First-principles data

orthorhombic ScZr (#59), temperature: 1200 | PET-MAD | average linear CTE (300–1200 K, MD with a universal MLIP): 6.8 ppm/K | thermal expansion anisotropy (max − min over the cell axes) from 300 K to 1200 K in MD with a universal interatomic potential: 8.8 ppm/K
tetragonal HgIn4Pd5 (#123) | r2SCAN | flat-surface solar absorptance: 29 % | −Re(ε)/Im(ε) at a wavelength of 800 nm: 4.26 | 800 nm reflectivity: 90 % | T_vis (daylight, 10 nm thick film): 50 %
RbAlTe2 (C2/c) | r2SCAN | atomic volume: 39.4 Å³ per atom
KLiHg2As2 (P-3m1) | r2SCAN | formation energy from the elements: -0.39 eV per atom